Computed values

Task: estimate the revPBE result for TiNBr (Cmmm) (at p = 6 GPa).
Answer: density of states within about 0.2 eV of the Fermi energy 0.281 states/eV per atom

Task: estimate the optB88-vdW result for MoReS2Te2 (P3m1) (ε_biax = -1.5% in the (0001) plane).
Answer: density of states within about 0.2 eV of the Fermi energy 0.417 states/eV per atom

Task: estimate the GGA-PBEsol result for GdAgGe (P-62m) (ε_biax = +0.8% in the (0001) plane).
Answer: density of states within about 0.2 eV of the Fermi energy 0.157 states/eV per atom, near-EF spin polarization -2.69 %, largest single-site spin moment (m_max) 6.808 μB, ΔE vs. the undeformed cell 1.042 meV per atom and average in-plane stress (tensile positive) 1.069 GPa

Task: estimate the r²SCAN+rVV10 result for MoSi2-type Zr2Pd (I4/mmm).
Answer: density of states within about 0.2 eV of the Fermi energy 0.628 states/eV per atom, average vF 4.584 10⁵ m/s, GH 52.72 GPa, isotropic Young's modulus in the Voigt–Reuss–Hill (VRH) scheme 139.8 GPa, single-crystal elastic constant C11 216.1 GPa and single-crystal elastic constant C12 90.22 GPa

Task: estimate the MS2 result for RuNiGeSi (Pm) (remark: doubtful).
Answer: density of states within about 0.2 eV of the Fermi energy 0.182 states/eV per atom

Q: What does rev-vdW-DF2 give for Fe2SSe (P4/nmm) (-1.5% biaxial strain in the (001) plane) (remark: doubtful)?
A: The density of states within about 0.2 eV of the Fermi energy is 0.673 states/eV per atom, the ΔE vs. the undeformed cell is 5.113 meV per atom and the average in-plane stress (tensile positive) is -2.924 GPa.

Q: What does WC give for a free-standing 2D crystal of WReSSe3 (under an in-plane biaxial strain of +1.5%)?
A: The density of states within about 0.2 eV of the Fermi energy is 0.475 states/eV per atom, the ΔE vs. the undeformed cell is 5.174 meV per atom and the mean normal membrane stress (tension positive) is 1.654 N/m.

Task: estimate the GGA-PBE result for NaZnSb (P4/nmm).
Answer: density of states within about 0.2 eV of the Fermi energy 0.099 states/eV per atom